Mg₂SbSe (R3̄m, rhombohedral)
functional: r²SCAN
magnitude of the Sb quadrupole coupling constant: 338 MHz
highest pure quadrupole resonance frequency of antimony: 101 MHz
V_zz(Se): 1.41 ×10²¹ V/m²
η of the EFG at Se: 0.00

Ca2Pt3GaAl4 (P-4m2)
functional: r²SCAN
magnitude of the Ga quadrupole coupling constant: 19.9 MHz
highest pure quadrupole resonance frequency of gallium: 9.95 MHz